{"compound": "hexagonal manganese arsenide (10-11)/hexagonal boron nitride (0001), coincidence cell 2", "method": "r2SCAN+rVV10 with HSE06 band edges", "remark": "this method failed a lab check: a barrier's change between two metals on one substrate", "electron injection barrier [eV]": 1.35, "hole injection barrier [eV]": 4.16}
{"compound": "P63/mmc Hf(0001) on Fm-3m Na2S(111)", "method": "r2SCAN+rVV10 with HSE06 band edges", "remark": "this method failed a lab check: a barrier's change between two metals on one substrate", "electron injection barrier [eV]": 0.250, "hole injection barrier [eV]": 3.34}
{"compound": "tetragonal yttrium disilicide (001)/cubic barium oxide (100)", "method": "r2SCAN+rVV10 with HSE06 band edges", "remark": "this method failed a lab check: a barrier's change between two metals on one substrate", "electron injection barrier [eV]": 0.0425, "hole injection barrier [eV]": 3.18}
{"compound": "AlO0.6N0.6/4H-SiC gate stack", "method": "r2SCAN with hybrid band edges", "remark": "a learned potential made the glass; this method failed a lab check: barrier for electrons", "CBO (barrier for electrons) [eV]": 0.340}
{"compound": "tetragonal dihafnium silicide (001)/cubic calcium oxide (100)", "method": "r2SCAN+rVV10 with HSE06 band edges", "remark": "this method failed a lab check: a barrier's change between two metals on one substrate", "electron injection barrier [eV]": 0.534, "hole injection barrier [eV]": 4.78}
{"compound": "L12 ScRh3(100)/kesterite-type CZTS(100)", "method": "r2SCAN+rVV10 with HSE06 band edges", "remark": "this method failed a lab check: a barrier's change between two metals on one substrate", "electron injection barrier [eV]": 0.532, "hole injection barrier [eV]": 0.797}
{"compound": "Fm-3m Al(111) on R-3c Al2O3(0001)", "method": "r2SCAN+rVV10 with HSE06 band edges", "remark": "this method failed a lab check: a barrier's change between two metals on one substrate", "electron injection barrier [eV]": 4.10, "hole injection barrier [eV]": 4.10, "experimental value": "Al on Al2O3: Schottky barrier for electrons = 1.92 eV (film, glow-discharge-grown oxide in Al-Al2O3-Al junction, higher-barrier interface, photoemission)"}
{"compound": "orthorhombic Ir2Si(010)/cubic silicon(110)", "method": "r2SCAN+rVV10 with HSE06 band edges", "remark": "this method failed a lab check: a barrier's change between two metals on one substrate", "electron injection barrier [eV]": 0.354, "hole injection barrier [eV]": 0.762}
{"compound": "C49-TiSi2/indium phosphide (001) interface", "method": "r2SCAN with HSE06 band edges", "remark": "this method failed a lab check: a barrier's change between two contacts on one III–V crystal; this method failed a lab check: a barrier's change between two nitrides or other such compounds on Si or Ge", "electron injection barrier [eV]": 0.283, "hole injection barrier [eV]": 1.05}
{"compound": "fcc copper(111)/antifluorite potassium telluride (111)", "method": "r2SCAN+rVV10 with HSE06 band edges", "remark": "this method failed a lab check: a barrier's change between two metals on one substrate", "electron injection barrier [eV]": 0.393, "hole injection barrier [eV]": 2.39}
{"compound": "P6/mmm ThIr5(0001) on Fm-3m Li3Sb(111)", "method": "r2SCAN+rVV10 with HSE06 band edges", "remark": "this method failed a lab check: a barrier's change between two metals on one substrate", "electron injection barrier [eV]": 0.723, "hole injection barrier [eV]": 0.305}
{"compound": "hexagonal Ti2AlC(0001)/cubic boron nitride (111)B, coincidence cell 3", "method": "r2SCAN+rVV10 with HSE06 band edges", "remark": "this method failed a lab check: a barrier's change between two metals on one substrate", "electron injection barrier [eV]": 2.08, "hole injection barrier [eV]": 3.72}
{"compound": "face-centered cubic platinum(110)/orthorhombic strontium pyrotantalate (010)", "method": "r2SCAN+rVV10 with HSE06 band edges", "remark": "this method failed a lab check: a barrier's change between two metals on one substrate", "electron injection barrier [eV]": 0.505, "hole injection barrier [eV]": 3.85}
{"compound": "tantalum(110)/Ca-terminated calcium zirconate (010) interface", "method": "r2SCAN+rVV10 with HSE06 band edges", "electron injection barrier [eV]": 0.938}
{"compound": "sodium/SiGe(001) interface", "method": "r2SCAN with HSE06 band edges", "electron injection barrier [eV]": 0.865, "hole injection barrier [eV]": 0.170}
{"compound": "monoclinic tantalum diarsenide (20-1)/cubic carbon(110)", "method": "r2SCAN+rVV10 with HSE06 band edges", "remark": "this method failed a lab check: a barrier's change between two metals on one substrate", "electron injection barrier [eV]": 4.06, "hole injection barrier [eV]": 1.24}